* hexagonal TaN (P6̄2m, #189), Brᵢ, Br on the N site with the host atom pushed off it, p(Br₂) = 1 bar, assuming no compound formation: r2SCAN+rVV10 on rescaled r2SCAN geometries (remark: not checked against measurements; the small cell strains the interstitial, raising its energy) log10 of the solubility in Br atoms per host atom (100 °C) -126.4, log10 of the solubility in Br atoms per host atom (400 °C) -72.5, log10 of the solubility in Br atoms per host atom (800 °C) -47.4
* Pd (Fm-3m), interstitial Br, under 1 bar of Br2, if no compound forms: r²SCAN (remark: not checked against measurements; run without spin, though r2SCAN would give the crystal moments; the small cell strains the interstitial, raising its energy) log10 of the solubility in Br atoms per host atom (100 °C) -58.7, log10 of the solubility in Br atoms per host atom (400 °C) -34.8, log10 of the solubility in Br atoms per host atom (800 °C) -23.6